| crystal | symmetry | system | expt. | method | remark | result |
|---|---|---|---|---|---|---|
| orthorhombic Tb(SeO₃)Br | Pnma | - | - | r2SCAN+rVV10 | - | shear modulus 20 GPa; Young's modulus 53 GPa |
| rhombohedral AuSn₂P | R-3m | (10-14) face | - | r2SCAN | - | surface energy 0.41 J/m² |
| cubic BaSnO₃ | - | neutral point defect V_O | - | r2SCAN | - | change of the net moment by a vacancy 0.00 μB |
| Kurrol's salt (NaPO₃) | P2₁/c | - | - | HSE06 | - | theoretical band gap 7.15 eV |
| Cs2SnP2 | Ibam | - | - | HSE06 | - | magnetic moment 0.00 μB per atom |
| hexagonal Au₂Sb₃ | P6₃/mmc | - | - | r2SCAN+D4 | - | magnetic moment 0.00 μB per atom |
| rhombohedral ordered AgI₀.₈Cl₀.₂ | R3m | - | - | r2SCAN+rVV10 | - | density 5.49 g/cm³; energy above competing phases 45 meV/atom; cohesive energy 2.60 eV/atom |
| monoclinic Ag₈Au₃ | C2/m | - | - | r2SCAN+rVV10 | - | bulk modulus 127 GPa |
| NbBe | Pm-3m | - | - | r2SCAN+rVV10 | - | volume 13.4 Å³ per atom |
| cubic Mn₃Co₄Al | Im-3m | - | - | r2SCAN | - | density 7.79 g/cm³; energy above competing phases 41 meV/atom; cohesive energy 4.26 eV/atom; states at Fermi level 0.51 per eV per atom |
| tetragonal MgHf₃N₄ | I4/mmm | (001) face | - | r2SCAN+rVV10 | - | surface energy 1.85 J/m² |
| ottemannite (Sn₂S₃) | Pnma | - | - | r2SCAN | - | shear modulus 15 GPa; Young's modulus 36 GPa |
| Zr₂AlC MAX phase | - | (10-10) face | - | LDA | - | surface energy 1.92 J/m² |
| tetragonal Zn₂SiTe₄ | I-42m | - | - | HSE06 | - | theoretical least direct gap 2.31 eV; theoretical band gap with spin-orbit coupling 1.70 eV |
| Zr2TcAl3 | P63/mmc | - | - | r2SCAN | - | volume 17.4 Å³ per atom |
| Sr2PoTe | P4/nmm | - | - | HSE06 | - | theoretical band gap 2.31 eV |
| tetragonal Fe₆CoIn | P4/mmm | - | - | r2SCAN | - | shear modulus 81 GPa; Young's modulus 208 GPa |
| tetragonal LiPa₃O₈ | I4/mmm | - | - | HSE06 | - | theoretical least direct gap 4.32 eV; density 9.24 g/cm³; energy above competing phases -31 meV/atom |
| MgPt2Al | P4/mmm | (110) surface | - | r2SCAN | - | work function 4.54 eV |
| columbite-type CdTa₂O₆ | - | - | - | HSE06 | - | theoretical least direct gap 5.78 eV |
| orthorhombic YAlO₃ | - | - | formation enthalpy = -3.7589 eV/atom (perovskite, 298 K) | r2SCAN | - | formation energy -3.64 eV per atom |
| monoclinic CaLaCoNbO₆ | Pc | - | - | r2SCAN+U | - | density 5.71 g/cm³; energy above competing phases -6 meV/atom |
| Sc2Rh5Sb | Pbam | - | - | r2SCAN | - | magnetic moment 0.00 μB per atom |
| orthorhombic Tb₃P₂S | Immm | - | - | r2SCAN+rVV10 | - | shear modulus 68 GPa; Young's modulus 165 GPa |
| rhombohedral Gd₃YO₆ | R-3 | - | - | r2SCAN | - | magnetic moment 0.00 μB per atom |
| orthorhombic TbIrGa₃ | Pnma | (001) face | - | r2SCAN | - | work function 3.06 eV |
| orthorhombic Sr₂Cd₃ | Cmcm | (010) face | - | r2SCAN | on (010), next to Cd and Sr | barrier to splitting gaseous H2 in r2SCAN 0.172 eV; energy of H2's fragments side by side in r2SCAN -0.79 eV; transition-state energy for splitting H2 in r2SCAN 0.17 eV |
| orthorhombic Hf₃Zr₆O | Cmc2₁ | (110) face | - | r2SCAN | - | surface energy 1.94 J/m² |
| monoclinic CuAlP₂S₆ | P2₁ | - | - | r2SCAN+rVV10 | - | volume 19.9 Å³ per atom |
| tetragonal U₂Pt₂Sn | P4₂/mnm | - | - | r2SCAN | the magnetic order is undecided | largest atomic moment 2.17 μB; magnetisation 0.01 T; size of the spin polarisation at Fermi level 23 %; lead of parallel spins over the best other order -7 meV per magnetic atom |
| SrPd3Bi2 | C2/m | - | - | r2SCAN | - | density 10.01 g/cm³; energy above competing phases 6 meV/atom; cohesive energy 3.66 eV/atom; states at Fermi level 0.45 per eV per atom |
| cubic Fe₃AuN | Pm-3m | - | - | r2SCAN | - | energy of the cheapest swap of two unlike atoms 2.13 eV |